Calculated properties

rhombohedral NaHCl2 (R-3m) was studied in r2SCAN, where its mean Bader basin volume (Na) equals 9.5 Å³, its mean Bader basin volume (H) equals 2.8 Å³ and its mean Bader basin volume (Cl) equals 36.1 Å³.
Within r2SCAN, cubic SrCaMg4 (F-43m) is found to have a mean Bader basin volume (Sr) of 24.1 Å³, a mean Bader basin volume (Ca) of 18.9 Å³ and a mean Bader basin volume (Mg) of 34.1 Å³.